Calculated properties

## tetragonal Ir₃W₂Nb [P4/mmm, #123]
DFT (r2SCAN) results
C11: 645 GPa
C12: 118 GPa
C13: 211 GPa
C33: 578 GPa
C44: 199 GPa
C66: 89.9 GPa